Q: What does Boltzmann equation in the hybrid HSE06 give for InV7O18 (P-1) (temperature: 300)?
A: The phonon ⟨Γ/ω⟩ at 300 K (HSE06, BTE) is 11.17 %.

Q: What does Boltzmann equation in the hybrid HSE06 give for V2MnF6 (C2/m, #12) (temperature: 300)?
A: The phonon ⟨Γ/ω⟩ at 300 K (HSE06, BTE) is 1.81 % and the relative weight of the Wigner coherence term in κ_lat at 300 K (BTE with the HSE06 hybrid functional) is 3.43 %.

Q: What does Boltzmann equation in the hybrid HSE06 give for Cs2Te3 (Cmc21, #36) (temperature: 300)?
A: The phonon ⟨Γ/ω⟩ at 300 K (HSE06, BTE) is 5.82 %.

Q: What does Boltzmann equation in the hybrid HSE06 give for tetragonal PbTeO3 (temperature: 300)?
A: The phonon ⟨Γ/ω⟩ at 300 K (HSE06, BTE) is 9.12 %.

Task: estimate the Boltzmann equation in the hybrid HSE06 result for VLiS2 (P63/mmc, #194) (temperature: 300).
Answer: phonon ⟨Γ/ω⟩ at 300 K (HSE06, BTE) 1.99 % and relative weight of the Wigner coherence term in κ_lat at 300 K (BTE with the HSE06 hybrid functional) 2.31 %

Task: estimate the Boltzmann equation in the hybrid HSE06 result for WCrO4 (C2/m, #12) (temperature: 300).
Answer: phonon ⟨Γ/ω⟩ at 300 K (HSE06, BTE) 0.76 % and relative weight of the Wigner coherence term in κ_lat at 300 K (BTE with the HSE06 hybrid functional) 1.00 %

Q: What does Boltzmann equation in the hybrid HSE06 give for Cd2PI (P212121)?
A: The phonon ⟨Γ/ω⟩ at 300 K (HSE06, BTE) is 30.90 %.

Q: What does Boltzmann equation in the hybrid HSE06 give for Na2TiCl6 (P-3m1) (temperature: 300)?
A: The phonon ⟨Γ/ω⟩ at 300 K (HSE06, BTE) is 14.30 %.

Q: What does Boltzmann equation in the hybrid HSE06 give for Ni(ClO3)2 (P21) (temperature: 300)?
A: The phonon ⟨Γ/ω⟩ at 300 K (HSE06, BTE) is 7.31 % and the relative weight of the Wigner coherence term in κ_lat at 300 K (BTE with the HSE06 hybrid functional) is 46.17 %.

Task: estimate the Boltzmann equation in the hybrid HSE06 result for MnCs2O2 (Ibam, #72) (temperature: 300).
Answer: phonon ⟨Γ/ω⟩ at 300 K (HSE06, BTE) 13.80 %

Q: What does Boltzmann equation in the hybrid HSE06 give for AlVB2O6 (R-3, #148) (temperature: 300, grain: 20)?
A: The phonon ⟨Γ/ω⟩ at 300 K (HSE06, BTE) is 0.60 % and the relative weight of the Wigner coherence term in κ_lat at 300 K (BTE with the HSE06 hybrid functional) is 0.90 %.

Q: What does Boltzmann equation in the hybrid HSE06 give for CrF2 (P21/c, #14) (temperature: 300)?
A: The phonon ⟨Γ/ω⟩ at 300 K (HSE06, BTE) is 2.96 % and the relative weight of the Wigner coherence term in κ_lat at 300 K (BTE with the HSE06 hybrid functional) is 5.40 %.

Task: estimate the Boltzmann equation in the hybrid HSE06 result for VCuCs2O4 (C2/m, #12) (temperature: 300).
Answer: phonon ⟨Γ/ω⟩ at 300 K (HSE06, BTE) 21.84 %

Q: What does Boltzmann equation in the hybrid HSE06 give for Mg5CuO6 (C2/m, #12)?
A: The phonon ⟨Γ/ω⟩ at 300 K (HSE06, BTE) is 1.44 %.

Task: estimate the Boltzmann equation in the hybrid HSE06 result for MnSiN2 (I-42d, #122) (temperature: 300).
Answer: phonon ⟨Γ/ω⟩ at 300 K (HSE06, BTE) 0.50 % and relative weight of the Wigner coherence term in κ_lat at 300 K (BTE with the HSE06 hybrid functional) 0.29 %

Q: What does Boltzmann equation in the hybrid HSE06 give for GdCuO2 (R-3m) (temperature: 300)?
A: The phonon ⟨Γ/ω⟩ at 300 K (HSE06, BTE) is 2.09 % and the relative weight of the Wigner coherence term in κ_lat at 300 K (BTE with the HSE06 hybrid functional) is 0.54 %.

Q: What does Boltzmann equation in the hybrid HSE06 give for V2Co2MgO8 (C2/m, #12) (temperature: 300)?
A: The phonon ⟨Γ/ω⟩ at 300 K (HSE06, BTE) is 2.29 % and the relative weight of the Wigner coherence term in κ_lat at 300 K (BTE with the HSE06 hybrid functional) is 7.27 %.

Q: What does Boltzmann equation in the hybrid HSE06 give for Sn4Tl3CsS6 (P21, #4) (temperature: 300) (remark: relaxed again to a volume 8% larger than its try's)?
A: The phonon ⟨Γ/ω⟩ at 300 K (HSE06, BTE) is 12.45 %.

Task: estimate the Boltzmann equation in the hybrid HSE06 result for Mg4VO5 (I4/mmm) (temperature: 300).
Answer: phonon ⟨Γ/ω⟩ at 300 K (HSE06, BTE) 0.82 % and relative weight of the Wigner coherence term in κ_lat at 300 K (BTE with the HSE06 hybrid functional) 1.68 %

Q: What does Boltzmann equation in the hybrid HSE06 give for Cs2I4O11 (P1, #1) (temperature: 300)?
A: The phonon ⟨Γ/ω⟩ at 300 K (HSE06, BTE) is 8.91 %.

Task: estimate the Boltzmann equation in the hybrid HSE06 result for ZnCa2SiTe (P63/mmc, #194) (temperature: 300).
Answer: phonon ⟨Γ/ω⟩ at 300 K (HSE06, BTE) 1.35 % and relative weight of the Wigner coherence term in κ_lat at 300 K (BTE with the HSE06 hybrid functional) 3.30 %

Q: What does Boltzmann equation in the hybrid HSE06 give for SnMgTl2Te4 (I-42m, #121) (temperature: 300)?
A: The phonon ⟨Γ/ω⟩ at 300 K (HSE06, BTE) is 21.07 %.

Task: estimate the Boltzmann equation in the hybrid HSE06 result for NiMn(BO3)2 (R-3) (temperature: 300).
Answer: phonon ⟨Γ/ω⟩ at 300 K (HSE06, BTE) 0.82 % and relative weight of the Wigner coherence term in κ_lat at 300 K (BTE with the HSE06 hybrid functional) 1.33 %

Q: What does Boltzmann equation in the hybrid HSE06 give for Cs3Ga2(AsO4)3 (Cm) (temperature: 300)?
A: The phonon ⟨Γ/ω⟩ at 300 K (HSE06, BTE) is 30.45 %.

Task: estimate the Boltzmann equation in the hybrid HSE06 result for Al6Ni7SrO18 (P-1, #2) (temperature: 300).
Answer: phonon ⟨Γ/ω⟩ at 300 K (HSE06, BTE) 1.64 % and relative weight of the Wigner coherence term in κ_lat at 300 K (BTE with the HSE06 hybrid functional) 18.52 %

Q: What does Boltzmann equation in the hybrid HSE06 give for Zn2NH2Br3 (C2, #5) (temperature: 300)?
A: The phonon ⟨Γ/ω⟩ at 300 K (HSE06, BTE) is 53.88 %.

Q: What does Boltzmann equation in the hybrid HSE06 give for CsInSeO3Br2 (P-1, #2) (temperature: 300)?
A: The phonon ⟨Γ/ω⟩ at 300 K (HSE06, BTE) is 8.96 %.

Task: estimate the Boltzmann equation in the hybrid HSE06 result for VMgO2 (R-3m, #166) (temperature: 300).
Answer: phonon ⟨Γ/ω⟩ at 300 K (HSE06, BTE) 0.62 % and relative weight of the Wigner coherence term in κ_lat at 300 K (BTE with the HSE06 hybrid functional) 0.45 %

Q: What does Boltzmann equation in the hybrid HSE06 give for PdCuO2 (Pmna, #53) (temperature: 300)?
A: The phonon ⟨Γ/ω⟩ at 300 K (HSE06, BTE) is 0.50 % and the relative weight of the Wigner coherence term in κ_lat at 300 K (BTE with the HSE06 hybrid functional) is 0.16 %.

Q: What does Boltzmann equation in the hybrid HSE06 give for spinel Ni2GeO4 (temperature: 300)?
A: The phonon ⟨Γ/ω⟩ at 300 K (HSE06, BTE) is 1.07 % and the relative weight of the Wigner coherence term in κ_lat at 300 K (BTE with the HSE06 hybrid functional) is 1.66 %.

Task: estimate the Boltzmann equation in the hybrid HSE06 result for ZnCrB2O6 (R-3, #148) (temperature: 300).
Answer: phonon ⟨Γ/ω⟩ at 300 K (HSE06, BTE) 1.74 % and relative weight of the Wigner coherence term in κ_lat at 300 K (BTE with the HSE06 hybrid functional) 5.93 %

Q: What does Boltzmann equation in the hybrid HSE06 give for melilite-type V2CoK2O7 (temperature: 300)?
A: The phonon ⟨Γ/ω⟩ at 300 K (HSE06, BTE) is 5.78 % and the relative weight of the Wigner coherence term in κ_lat at 300 K (BTE with the HSE06 hybrid functional) is 37.18 %.